the reaction CCHCCHCO* → CHCCHC* + CO* on Ru(0001)
functional: optB88-vdW//rev-vdW-DF2
remark: not checked against measurements
reaction energy (each species adsorbed separately): -0.43 eV

amorphous SiO2 with 4.1 OH per nm², reaction [C2H3O2]* + Ru(dmbd)(CO)3 → [C2H3O2]Ru(dmbd)(CO)2* + CO (Ru(dmbd)(CO)3 = tricarbonyl(2,3-dimethylbutadiene)ruthenium) at a full inhibitor layer of acetic acid (bound by AcOH + OH* → C2H3O2* + H2O; 3.4 per nm²), 1.45 nm² cell
functional: HSE06-D3(BJ)//r2SCAN+rVV10
remark: not checked against measurements; one patch of a glass that a learned potential made; the slab has a lower form
reaction energy (from the separated reactants to the adsorbed products): 0.56 eV
reaction energy (from the separated reactants to the separated products): 0.76 eV

step in which adsorbed Ir(CH2CHCH2)(CO)3 and adsorbed O react to give adsorbed Ir(CH2CHCH2)(CO)2 and adsorbed CO2 on Ir(211)
functional: rev-vdW-DF2
remark: this method puts whole depositions too far uphill
reaction energy (each species adsorbed separately): -1.17 eV

Mo–ligand bond cleavage in Mo(CH3C(CH2)(CH3)N)((CH3)3CN)* yielding Mo((CH3)3CN)* + CH3C(CH2)(CH3)N* on Mo(111)
functional: rev-vdW-DF2
remark: this method puts whole depositions too far uphill
reaction energy (each species adsorbed separately): 0.60 eV

elementary step H2O2* → 2OH* on the Rh(111) surface
functional: optB88-vdW//rev-vdW-DF2
remark: not checked against measurements
reaction energy (each species adsorbed separately): -2.83 eV

reaction acac* → CH3CCHC(CH3)O* + O* on Al-terminated RuAl(100), acac: acetylacetonate
functional: rev-vdW-DF2
remark: not checked against measurements
reaction energy (each species adsorbed separately): -0.13 eV

W(110), with half a layer of O in threefold hollows (2×1), reaction aniline → NHPh* + H* (by N-H scission, on the surface's metal atoms), 1.13 nm² cell
functional: r2SCAN+rVV10
remark: not checked against measurements
reaction energy (from the separated reactants to the adsorbed products): -1.94 eV